{"compound": "polar orthorhombic (Pca21) ZrO2 with Y on 12.5% of the cation sites and compensating vacancies on 3.12% of the O sites", "system": "(001) film at 0% biaxial strain, one quasi-random Zr28Y4O62 cell, single domain, axis 1 the long one and 3 along the polarization as counted from fluorite", "method": "r2SCAN+rVV10", "remark": "a more distorted form of the stress-free polar phase is lower", "clamped-ion contribution to the piezoelectric constant e33 [C/m2]": 0.54, "internal-relaxation part of the piezoelectric stress coefficient e33 [C/m2]": -1.56, "clamped-ion elastic constant C33 [GPa]": 413}
{"compound": "strontium- and hafnium-codoped wurtzite GaN, with 8.33% and 8.33% of cation sites occupied, respectively", "system": "cell and ions relaxed to zero stress, one Ga40Sr4Hf4N48 SQS cell, single ferroelectric domain", "method": "r2SCAN+rVV10", "clamped-ion contribution to the piezoelectric constant e33 [C/m2]": -0.85, "internal-relaxation part of the piezoelectric stress coefficient e33 [C/m2]": 1.77, "clamped-ion elastic constant C33 [GPa]": 399}